Simulation summary

a single gas-phase pair of neutral Mn and Y atoms (lowest electronic state found, relative to the separated-atom limit) was studied in scalar-relativistic Hartree-Fock (remark: not checked against measurements), where its interaction energy (0.25 Å apart) equals 10031.7 eV, its interaction energy (0.3 Å apart) equals 6670.1 eV, its interaction energy (0.35 Å apart) equals 4433.6 eV, its interaction energy (0.4 Å apart) equals 3061.8 eV, its interaction energy (0.45 Å apart) equals 2201.7 eV and its interaction energy (0.5 Å apart) equals 1618.3 eV.

Within RPBE//rev-vdW-DF2, SiOH/Mo₃Si(110) (Si-terminated) (remark: the same calculation in rev-vdW-DF2 missed its lab check) is found to have a formation energy (against H2O(g), SiH4(g) and H2(g)) of -0.92 eV.

The band of the Hf-O stretch of O bonded to Hf and three In (mixed with the skeletal bend at In bonded to six O; one mode per cell) at the reacting site after the step O-H* + HfCl4 → O-HfCl3* + HCl on bixbyite In₂O₃(111) hydroxylated to 3.4 bridging OH groups per nm² (in-plane cell area of 1.8 nm²) was studied in r²SCAN+rVV10 (remark: not checked against measurements; the product may have lower forms), where its infrared intensity (per cell, field normal to the surface) equals 110 km/mol.

one H sitting in an O vacancy of amorphous In-Zn oxide having In:Zn = 5:1 (E_F = E_CBM, μ referenced to ½O₂ and ½H₂) was studied in hybrid DFT (HSE06) (remark: a learned potential made the glass; not checked against measurements), where its standard deviation over sites of the formation energy (charge +1) equals 0.30 eV.

a free-standing (100) film of 12 cation layers cut from rock salt (Fm-3m) MgO (bare) was studied in one-shot HSE06 on r²SCAN+rVV10 orbitals and geometries (remark: not checked against measurements), where its surface energy (mean of both faces) equals 0.98 J/m² and its energy relative to the bulk rock salt (Fm-3m) phase equals 89.3 meV per cation.

Within r²SCAN+rVV10, a free-standing (112) film of 7 cation layers cut from tetragonal (P42/nmc) Hf0.5Zr0.5O2 (indexed on a 3.6 × 3.6 × 5.2 Å cell, Hf and Zr in alternate planes, bare) (remark: not checked against measurements; the film left that phase as it relaxed, and what it became depends on the search) is found to have a mean bond length of O bound to 2 cations (at the surface) of 2.01 Å, a mean Bader charge of O bound to 2 cations (at the surface) of -1.26 e, a mean bond length of O bound to 3 cations (at the surface) of 2.11 Å and a mean Bader charge of O bound to 3 cations (at the surface) of -1.31 e.

Within r²SCAN+rVV10, a surface Ir atom (bonded to 9 Ir, and to Cl and Al of the adsorbate; 0.1 Å above the adsorbate-free surface's top heavy atom) beside the adsorbed product of the step AlCl3 → AlCl2* + Cl* on Ir(111) (clean surface) (at a coverage of 0.98/nm²) (remark: the product may have lower forms) is found to have a shortest bond length Ir-Ir of 2.71 Å, a longest bond length Ir-Ir of 2.79 Å, a bond length Ir-Cl (to the adsorbate) of 2.49 Å and a bond length Ir-Al (to the adsorbate) of 2.98 Å.

An O atom (of a hydroxyl; neighbours Zn at 1.89 Å (which has 4 O), Zn at 1.93 Å (4 O); H at 0.977 Å; 0.98 Å from the defect) at interstitial H (charge +1; as a hydroxyl; nearest metals Zn at 2.4 Å, Zn at 2.5 Å, Zn at 2.6 Å, In at 2.8 Å and In at 3.6 Å) in amorphous In-Ga-Zn oxide (In:Ga:Zn = 4:2:3) (1 eV broadening, energy scale calibrated to ZnO's measured peak) was studied in r²SCAN with a full core hole (remark: such values missed their lab check; a learned potential made the glass; includes a lasting rearrangement of the glass), where its onset of the O K-edge absorption (where the cross-section reaches 0.25 Mb) equals 533.61 eV, its centroid of the O K-edge absorption (over 528 to 548 eV) equals 539.50 eV, its peak energy of the O K-edge absorption (1st of 2 peaks) equals 537.9 eV and its peak energy of the O K-edge absorption (2nd of 2 peaks) equals 544.3 eV.

Within DD-RSH-CAM, a F interstitial in anosovite-type Ta₃N₅ (remark: a lower state may be missing; this method missed its lab check) is found to have a lowest stable charge of -1 e.

Within transition-state theory on rev-vdW-DF2//r²SCAN+rVV10, bis(cyclopentadienyl)ruthenium adsorbed on a full inhibitor layer of acetic acid (bound by AcOH + OH* → C2H3O2* + H2O; 3.4 per nm²) on amorphous SiO₂ with 4.1 OH/nm² (A = 1.45 nm² per cell) (remark: not checked against measurements; one patch of a glass that a learned potential made; the slab has a lower form; with estimated vibrations) is found to have a Arrhenius activation energy of molecular desorption (250 °C) of 0.48 eV, a log10 of the rate constant of molecular desorption in s⁻¹ (150 °C) of 10.6, a log10 of the rate constant of molecular desorption in s⁻¹ (250 °C) of 11.7 and a log10 of the rate constant of molecular desorption in s⁻¹ (350 °C) of 12.4.

An I atom (bonded to Si) of intact adsorbed SiH2I2 on a-Si₃N₄ with 4.3 NH₂/nm² and 4.3 NH/nm² (at a coverage of 0.86/nm²) was studied in PBEsol ΔSCF on r²SCAN+rVV10 geometries (remark: its lab check passed, but had no case like this; one small patch, and a learned potential made the glass; the surface is metastable, as it has a lower form; partly dissociated, with a bond stretched by over 18%), where its core-level I 3d5/2 binding energy (from the vacuum level of the adsorbate-free surface, calibrated to one measured line) equals 623.91 eV.

A Mo atom occupying a Si lattice site in beta-SiC (lowest formation energy configuration for each q) was studied in hybrid DFT (HSE06) (remark: not checked against measurements), where its change in formation energy at a hydrostatic volume change of -1.5% (charge +2, Fermi level at the valence band top) equals 109 meV, its change in formation energy at a hydrostatic volume change of +1.5% (charge +2, Fermi level at the valence band top) equals -104 meV, its change in formation energy at -2% biaxial strain in the (001) plane in the most favourable orientation (charge +2, Fermi level at the valence band top) equals 337 meV, its change in formation energy at +2% biaxial strain in the (001) plane in the most favourable orientation (charge +2, Fermi level at the valence band top) equals 95 meV, its change in formation energy at -1% strain under uniaxial stress along [110] in the most favourable orientation (charge +2, Fermi level at the valence band top) equals 184 meV and its change in formation energy at +1% strain under uniaxial stress along [110] in the most favourable orientation (charge +2, Fermi level at the valence band top) equals 26 meV.